First-principles data

Formula	Space group	Theory	σ_abs/V for a small spherical nanoparticle in water at λ = 400–700 nm [μm²/μm³]	σ_abs/V for a small spherical nanoparticle in water at λ = 700–1350 nm [μm²/μm³]
SrCuZnGe2	I-4m2, #119	DFT (r2SCAN)	12	9.3
Sr2RhZn3	Pmm2, #25	DFT (r2SCAN)	24	7.6
Ca2Pt5Cu2In	P4/mbm	DFT (r2SCAN)	17	5.3
Mg3V2Al18	Fd-3m, #227	DFT (r2SCAN)	7.3	2.4
MnIrCuGa	F-43m, #216	DFT (r2SCAN)	15	5.0
NiAu5Zn4	P4/mmm, #123	DFT (r2SCAN)	19	2.3
KRu4O8	I4/m	DFT (r2SCAN)	14	6.9
Pt3Te8	R-3	r2SCAN+rVV10	14	5.4
Ag4InGa	Cmcm, #63	DFT (r2SCAN)	10	2.8
Fe6Ga	R-3m, #166	DFT (r2SCAN)	16	5.5
BaPd2Bi2	P4/nmm, #129	r2SCAN+rVV10	25	7.3
Ag2InSn	P4/mmm, #123	DFT (r2SCAN)	12	2.1